At the rev-vdW-DF2 level, SiI3 adsorbed on the Si-terminated CoSi2(111) surface (remark: this method missed its lab check; some starts fell apart, so it may be short-lived) shows a formation energy (against HI(g), SiH4(g) and H2(g)) of -3.52 eV.
According to RPBE on r2SCAN+rVV10 geometries, Hf adatom on free-standing 1L 1H-MoSe2 with one V_Mo point defect (remark: not checked against measurements; leaving the opening costs more) has a barrier to pass through the sheet from its deepest site of 6.35 eV.
At the scalar-relativistic Hartree-Fock level, a neutral C atom interacting with a neutral Ca atom in vacuum (lowest state found, referenced to the free atoms) (remark: not checked against measurements) shows an interaction energy (1.4 Å apart) of 6.629 eV, an interaction energy (1.5 Å apart) of 5.049 eV, an interaction energy (1.6 Å apart) of 3.218 eV, an interaction energy (1.8 Å apart) of 0.166 eV and an interaction energy (2 Å apart) of -1.370 eV.
At the HSE06 level, Mo_i in monoclinic HfO2 (minimum-energy configuration at every charge state) (remark: the supercell may bias an open shell's anisotropy; not checked against measurements) shows a slope of the formation energy with tensile biaxial strain in the (001) plane (charge +2, Fermi level at the valence band top) of -73 meV/% and a slope of the formation energy with tensile strain under uniaxial stress along [100] (charge +2, Fermi level at the valence band top) of 54 meV/%.